DFT results

r²SCAN run on Pt3InGe5 (Imm2, No. 44) finished: bulk modulus B = 125 GPa
r2SCAN+rVV10 run on Bi4Cu8O4S7 (I-4m2, No. 119) finished: total magnetic moment per atom = 0.00 μB/atom
r²SCAN run on Y6N7 (P4/mmm) finished: formation energy = -1.67 eV atom⁻¹
r2SCAN+rVV10 run on MoGaGe2 (I4/mmm, No. 139) finished: bulk modulus B = 127 GPa
HSE06 run on LiSr4BiTe3 (Pbcm) finished: computed band gap = 1.81 eV
r2SCAN+rVV10 run on Hg2Al2Te5 (C2, No. 5) finished: V/N = 32.5 A^3/atom
HSE06 run on AgMgAlTe3 (C2221), carriers: holes finished: hole mass mh along the lowest-mass direction with the HSE06 hybrid functional = 0.61 m_0, HSE06 hole effective mass along the heaviest direction = 0.83 m_0, assured m*_DOS,h (HSE06) = 0.63 m_0, Nv*K* for holes (HSE06) = 0.8, assured hole complexity factor calculated with the HSE06 hybrid functional = 0.8, min[E_VB1(k) − E_VB2(k)] for the top two valence bands near the VBM (HSE06) = 0.07 eV
HSE06 run on CaCdO2 (Fd-3m, No. 227) finished: formation energy = -2.03 eV atom⁻¹
HSE06 run on Sr3BSbN2 (Pm-3m) finished: computed band gap = 1.61 eV
r2SCAN+rVV10 run on Rb5CuSb2 (R-3m, No. 166) finished: D_calc = 3.91 g/cm³, ΔE vs. competing phases = -5 meV atom⁻¹, cohesion energy = 2.19 eV atom⁻¹
r2SCANh run on Ba24AgN8F23 (Cm, No. 8) finished: V/N = 23.0 A^3/atom
rev-vdW-DF2 run on silver(I) bromide (P6_3/mmc, No. 194) finished: total magnetic moment per atom = 0.00 μB/atom
a search for surface states (r2SCAN) run on MgZnAl2GeTe3 (Pc, No. 7) finished: computed extent of unoccupied surface states into the band gap = 0.05 eV, computed energy by which filled surface states extend into the bandgap = 0.00 eV, computed total extent of surface states into the band gap = 0.05 eV
r2SCAN+rVV10 run on ZnGaSbTe (Pmn2_1, No. 31), (010) surface finished: ionization energy = 4.77 eV
derived from HSE06, and from the study of doping limits (r2SCAN+rVV10, against HSE06's band edges) run on LiTlMgZnS4 (I-4, No. 82) finished: energy span from the hole-doping limit to the electron-doping limit = 0.67 eV
the RPA on the rivals' mixture (on r2SCAN's orbitals) run on Zr2AlN (P6_3/mmc, No. 194) finished: RPA energy with respect to decomposition products = 28 meV atom⁻¹